Computed values

compound; symmetry; system; functional; remark; result
Hf4Co7Ge6; Im-3m; V substituting for Co (6-fold site), 14.3% V; rMGGAC; doubtful: the average over energy may be far from the value at the Fermi level itself, and can even change the other way; electronic density of states near the Fermi level (within about 0.4 eV) 0.704 states/eV per atom
SrMg2AuGa; I4mm, tetragonal; Zn_Mg, 1 in 10; DFT (PBEsol); -; electronic density of states near the Fermi level (within about 0.4 eV) 0.560 states/eV per atom
Hf3CrCo8; R3m, rhombohedral; -; DFT (r2SCAN); -; "electronic density of states near the Fermi level (within about 0.4 eV) 0.877 states/eV per atom; spin polarisation in the vicinity of the Fermi level -39.48 %; maximum atom-resolved spin moment 3.357 μB"
CoGaSn; F-43m, cubic; Zn_Ga, 1 in 8; revTPSS; -; electronic density of states near the Fermi level (within about 0.4 eV) 0.692 states/eV per atom
BaAlAsPO8; P3m1, trigonal; -; TASK; -; electronic density of states near the Fermi level (within about 0.4 eV) 0.532 states/eV per atom
ZrTi2In5; I4/mmm, tetragonal; neutral Zr_In (next to 6 In, 4 Ti and 2 Zr), 32-atom cell; DFT (r2SCAN); -; electronic density of states near the Fermi level (within about 0.4 eV) 0.603 states/eV per atom
Hf6N5; C2/m; -; DFT (PBEsol); -; "electronic density of states near the Fermi level (within about 0.4 eV) 0.337 states/eV per atom; Hill shear modulus 134.4 GPa; Young's modulus (Voigt–Reuss–Hill average) 341.7 GPa; Poisson's ratio from the Hill-averaged bulk and shear moduli 0.272; longitudinal wave velocity of the polycrystalline aggregate 5.556 km s⁻¹; speed of sound (shear waves, polycrystal) 3.112 km s⁻¹"
Sc3RhPt3; R-3; Zr substituting for Sc, 8.33% Zr; DFT (r2SCAN); -; electronic density of states near the Fermi level (within about 0.4 eV) 0.475 states/eV per atom